RuZrSi (#11) | r2SCAN meta-GGA | formation enthalpy: -0.9 eV atom⁻¹
Al3MoTi4 (#123) | PET-OMat-S (machine-learned potential) | formation enthalpy: -0.3 eV atom⁻¹
NiPt5Co4 (#10) | PET-OMat-S (machine-learned potential) | formation enthalpy: -0.1 eV atom⁻¹
Al2YLa (#225) | MS0 | formation enthalpy: -0.4 eV atom⁻¹
Mg3Ni3P4 (P-43m) | MACE-MPA-0 (machine-learned potential) | formation enthalpy: -0.4 eV atom⁻¹
TaTl2NaSe4 (#121) | HSE06 hybrid DFT (remark: doubtful: it includes the strain energy of another functional's geometry) | formation enthalpy: -0.8 eV atom⁻¹
CuPdAu7 (P-31m) | PET-OMAD-S (machine-learned potential) | formation enthalpy: 0.0 eV atom⁻¹
Al5Ga3N7As (#160) | r2SCAN meta-GGA | formation enthalpy: -1.0 eV atom⁻¹
Ni9YLa2 (#166) | HSE06 hybrid DFT (remark: doubtful: it includes the strain energy of another functional's geometry) | formation enthalpy: -0.3 eV atom⁻¹
RhRuP (#216) | DFT-LDA | formation enthalpy: -0.6 eV atom⁻¹
MgAu2SiS2Se2 (C2) | HSE06 hybrid DFT (remark: doubtful: it relaxed to a cell whose proportions differ from the given one's by over 8%) | formation enthalpy: -0.6 eV atom⁻¹
TaSi3C4 (#38) | RPA@r²SCAN | formation enthalpy: 0.0 eV atom⁻¹
K2SrBe2F8 (R-3m) | HSE06 hybrid DFT | formation enthalpy: -3.5 eV atom⁻¹
Sc4C (#64) | TM | formation enthalpy: -0.2 eV atom⁻¹
Al2Mg3O6 (#160) | r2SCAN meta-GGA | formation enthalpy: -3.0 eV atom⁻¹
MgKSbBr2Cl4 (#5) | DFT-LDA (remark: doubtful: it includes the strain energy of another functional's geometry) | formation enthalpy: -1.7 eV atom⁻¹
NiPt5Ge3 (#38) | DFT (PBEsol) | formation enthalpy: -0.4 eV atom⁻¹
Ag5S2Cl (#12) | HSE06 hybrid DFT | formation enthalpy: -0.2 eV atom⁻¹
Al6Ir3Co3Ta4 (#42), ordered, space group Fmm2, 50% unlike pairs | r2SCAN meta-GGA | formation enthalpy: -0.4 eV atom⁻¹
VTlBa2O6 (#148) | DFT (PBEsol) | formation enthalpy: -2.3 eV atom⁻¹
Zn3SnS2Se2 (#35) | MACE-MPA-0 (machine-learned potential) | formation enthalpy: -0.6 eV atom⁻¹
ordered Al0.5Ga1.5Ge2O7 (#1) | DFT (PBEsol) | formation enthalpy: -2.0 eV atom⁻¹
Nb3V3Ge2Si (#189) | DFT (PBEsol) | formation enthalpy: -0.5 eV atom⁻¹
Cu3BeS4 (#215) | r²SCAN+D3(BJ) | formation enthalpy: -0.5 eV atom⁻¹
CrTi2ZrN4 (R3m) | DFT (PBEsol) | formation enthalpy: -1.6 eV atom⁻¹
NbSnTeS2Se (Cm) | r²SCAN+rVV10 | formation enthalpy: -0.6 eV atom⁻¹
Li2SnS2Se (Cmc21) | BEEF-vdW | formation enthalpy: -1.0 eV atom⁻¹
Nb6GaPt (Pm-3) | AM05 | formation enthalpy: -0.3 eV atom⁻¹
ordered ScZrSe1.5S1.5 (#6) | HSE06 hybrid DFT | formation enthalpy: -1.8 eV atom⁻¹
Al3In4N7 (#160) | r²SCAN+rVV10 (remark: doubtful: it includes the strain energy of another functional's geometry) | formation enthalpy: -0.5 eV atom⁻¹
ordered PbSe0.5S1.5 (#26) | r2SCAN meta-GGA | formation enthalpy: -0.4 eV atom⁻¹
ZnSiPBi (#9) | DFT (PBEsol) | formation enthalpy: 0.0 eV atom⁻¹